First-principles data

We ran DFT (r2SCAN) on KBiSTe (R3m) (R3m order with 50% unlike pairs) and found that its energy relative to the R3m order with 33% unlike pairs is 19.30 meV/atom.
We ran WC on KBiSSe (R3m) (R3m order with 50% unlike pairs) (remark: doubtful: it includes the strain energy of another functional's geometry) and found that its energy relative to the R3m order with 33% unlike pairs is 1.873 meV/atom.